Simulation summary

We ran hybrid DFT (HSE06) on copper interstitial near the heterointerface of an amorphous HfO2 film on amorphous InGaZn4O7 (1.7 Å into the amorphous InGaZn4O7 from interface 2, bonded to 4 O at charge +3, bonded to 3 O + 2 Zn at charge +1) (remark: one site in one model; the glass itself may hold the carrier; includes a wider rearrangement of the stack; the defect moves or rebonds away from this site; its depth differs with its charge; includes rebonding) and found that its E − EV of amorphous InGaZn4O7 for the vertical +3 → +2 transition is 2.04 eV, its ionic relaxation energy in charge state +2 after a vertical transition from charge state +3 is 1.36 eV and its mass-weighted displacement ΔQ between charge states +3 and +2 is 36.8 amu^½ Å.